{"compound": "hcp Ru (101̄1)[12̄10] symmetrical tilt grain boundary containing N", "system": "interstitial, 7.6 solute atoms/nm²", "method": "r²SCAN + Landauer transport", "remark": "this method missed its lab check on pure metals' clean boundaries", "ΔγGB (specific resistance change from the clean GB) [fΩ m²]": 0.521, "RA product [fΩ m²]": 0.805, "average reflection probability R [%]": 56.7, "Landauer–Büttiker conductance per unit area [×10¹⁵ S/m²]": 0.7043}
{"compound": "Hf₀.₅Zr₀.₅O₂:Ba (Pca2₁, 3.12% cation-site substitution, 1.56% of O sites vacant for charge balance)", "system": "Zr₁₆Hf₁₅BaO₆₃ SQS (one configuration), (001) film, in-plane strain -1% biaxial, single domain, long axis labelled 1, polarization axis labelled 3 with its sense taken from the fluorite parent", "method": "GGA-PBEsol", "remark": "not checked against measurements", "33 component of the piezoelectric stress tensor e [C/m²]": -1.17, "31 component of the piezoelectric stress tensor e [C/m²]": -1.11, "32 component of the piezoelectric stress tensor e [C/m²]": -1.70, "15 component of the piezoelectric stress tensor e [C/m²]": -0.14, "24 component of the piezoelectric stress tensor e [C/m²]": 0.71}
{"compound": "gas-phase electron-impact dissociative ionization e + SO₂F → SOF⁺ + O + 2e", "method": "r²SCAN-D4//ωB97X-D3(BJ)", "remark": "not checked against measurements", "0 K thermochemical threshold energy [eV]": 13.84}
{"compound": "α-Al₂O₃", "space_group": "R3̄c", "system": "Cl incorporated on the O sublattice neighboring C incorporated on the Al sublattice, charge +2, C1 symmetry, local vibrational mode: the 2nd highest of 3", "method": "RPBE at r²SCAN's lattice", "remark": "its lab check passed, but had no case like this", "vibrational frequency in the harmonic approximation [cm^-1]": 1414}
{"compound": "surface reaction Rh(CH₂CHCH₂)₂* → Rh(CH₂CHCH₂)(CH₂CHCH)* + H* on the Si-terminated MnP-type RhSi(011) surface (axes b < a < c)", "method": "optB88-vdW//rev-vdW-DF2", "remark": "the same calculation in rev-vdW-DF2 missed its lab check", "energy barrier for the surface reaction from the adsorbed initial state [eV]": 0.85}
{"compound": "zinc-blende AlP", "space_group": "F-43m", "system": "Sb on Al's site, neutral", "method": "r²SCAN + T-matrix and Boltzmann transport", "remark": "this method missed its lab check", "defect concentration at which κ_latt(300 K) is 10% below its defect-free value [per cm³]": 1.5e+18, "defect concentration at which κ_latt(300 K) is 50% below its defect-free value [per cm³]": 2.8e+19}
{"compound": "the reaction N2* → 2 N* on Rh(111) precovered with 4.0 NH per nm²", "system": "1.01 nm² cell", "method": "harmonic transition-state theory on r²SCAN+rVV10//rev-vdW-DF2", "remark": "the same calculation in rev-vdW-DF2 missed its lab check on clean surfaces' barriers; the slab's lower magnetic state isn't used", "log10 of the forward rate constant in s⁻¹ at 200 °C": -13.2, "log10 of the forward rate constant in s⁻¹ at 300 °C": -8.8, "log10 of the forward rate constant in s⁻¹ at 400 °C": -5.7, "log10 of the reverse rate coefficient in s⁻¹ per surface site at 300 °C, for unit coverages of the reacting species": -10.2, "log10 of the reactive sticking coefficient at 300 °C, neglecting site blocking by the layer": -18.5}
{"compound": "sinoite (N₂OSi₂)", "system": "Cu incorporated on the Si sublattice, charge +1, spin 2, about C1 symmetry, nucleus: Si with 1 O at 1.61 Å and 3 N at 1.71 to 1.74 Å, 3.19 Å from the atom with the most spin", "method": "PBEsol on HSE06 geometries", "remark": "the isotropic part lacks core polarization", "isotropic part of the ²⁹Si hyperfine tensor [MHz]": 5.50, "axial component b of the ²⁹Si hyperfine tensor (A∥ = a + 2b) [MHz]": 0.19}
{"compound": "the gas-phase ion-pair formation e⁻ + S(NH2)2 → H2NS⁺ + NH2⁻ + e⁻", "method": "r²SCAN-D4//ωB97X-D3(BJ)", "remark": "not checked against measurements", "0 K thermochemical threshold energy [eV]": 10.72}
{"compound": "mono-H-terminated Si(100)-(2×1) (one H bonded to each dimer atom)", "system": "etch step (*Si)2(*SiH)SiH + H2O(g) + H2O(g) → (*Si)2(*SiH)Si(OH) + H2(g) + H2O(g) (H2O replacing H, with a second H2O as the proton's relay), periodic surface cell, 1.18 nm² in area", "method": "rev-vdW-DF2//r²SCAN+rVV10", "remark": "not checked against measurements", "co-adsorption energy of both molecules before reaction (negative if bound) [eV]": -0.56, "ΔE_rxn (separated reactants → separated products) [eV]": -0.58, "reaction energy to the adsorbed products, referenced to the separated reactants, excluding desorption [eV]": -1.02, "desorption energy of the two gaseous products together [eV]": 0.44}
{"compound": "individual Mn atom on the (111) surface of Ag", "method": "r²SCAN+rVV10", "remark": "this method missed its lab check on metal adatoms", "atomic adsorption energy with respect to the isolated atom (negative means binding) [eV]": -2.017}
{"compound": "amorphous InGaZnO₄ cooled from the melt at 3 K/ps", "system": "In atom (bonded to 6 O; 2.77 Å from the defect) at interstitial H (charge +1; as a hydroxyl; nearest metals Zn at 2.4 Å, In at 2.6 Å, In at 2.7 Å, In at 2.8 Å and In at 2.8 Å)", "method": "LAK on r²SCAN geometries", "remark": "such values missed their lab check, which had only other elements; a learned potential made the glass", "C_Q(¹¹⁵In) [MHz]": -203}